## Al4CuPt (I422), (100)-oriented surface, 6.1 Å film
r2SCAN results
calculated VBM–CBM gap: 0.00 eV

## Sc4COCl4, neutral Sc vacancy (next to 1 C, 3 Cl and 2 O) in a sheet, 20-atom cell, from the pure elements
PW91 results
remark: doubtful: it includes the strain energy of another functional's geometry
E_form: 2.61 eV

## rock-salt rubidium chloride (Fm-3m), (001)-oriented surface, 6.7 Å film
r2SCAN results
ionisation energy: 6.29 eV

## platinum disulfide (P-3m1), two-dimensional (2D) nanosheet, 3 layers
LDA results
ionisation energy: 5.60 eV

## CoS2 (Pa-3), (001) surface, 5.4 Å film
PBE results
remark: doubtful: it includes the strain energy of another functional's geometry
specific surface energy: 0.58 J m-2

## TiSi (Cmmm), Ge substituting for Si, under +1.2% of biaxial strain in the (100) plane, 6.25% Ge
PBEsol results
N(E) within ~0.4 eV of E_F: 0.598 states/eV per atom

## polar orthorhombic zirconia, (100)-oriented surface, 7.9 Å film
r2SCAN results
specific surface energy: 1.41 J m-2
lab value: ZrO2 (monoclinic, P21/c): mean surface energy = 2.9 J/m² (surface enthalpy, hydrated surface, averaged over facets, calorimetry on nanoparticles)

## GeSb2SeTe3, neutral point defect v_Se in a sheet, 28-atom cell
PBE results
remark: doubtful
electron affinity: 4.02 eV

## wurtzite zinc selenide, (10-10)-oriented surface, 3.5 Å film
HSE06@PBE results
ionisation energy: 6.44 eV
lab value: ZnSe (phase not stated): ionisation energy = 6.82 eV (photothreshold)

## Au2PdPt12 (C2/m)
PBE results
mean atomic volume: 15.9 Å^3/atom

## GeSi4C (P3m1), (11-20) surface, 3.6 Å film
PBEsol results
electron affinity: 4.43 eV

## WTa2 (P4/mmm), point defect Hf_Ta (next to 8 Ta), 1 in 16
r2SCAN results
substitution energy: 0.40 eV

## Pb2SnGe3 (I-4m2)
PBE results
N(E) within ~0.2 eV of E_F: 0.160 states/eV per atom

## Cs5Sr2Sb3 (I4/mmm), (100) surface, 11.7 Å film
PBEsol results
electron affinity: 1.93 eV

## In3Al2GaN6 (P31m)
r2SCAN results
H_V (empirical estimate): 11.91 GPa
v_L (polycrystal): 6.809 km s⁻¹
polycrystalline transverse sound velocity: 3.676 km s⁻¹
Debye temperature (elastic): 518.3 K

## CdScMgSr (P4mm), (110)-oriented surface, 7.8 Å film
LDA results
N(E) within ~0.2 eV of E_F: 1.236 states/eV per atom